r²SCAN predicts that ScPd5In4 (No. 123) has a plasma frequency of 6.04 eV, a rms Fermi velocity of 8.14 ×10⁵ m/s, a resistivity times mean free path of 11.4 ×10⁻¹⁶ Ω m², a lowest plasma frequency of 5.15 eV, a highest plasma frequency of 6.44 eV and a resistivity times mean free path along best axis of 10.2 ×10⁻¹⁶ Ω m².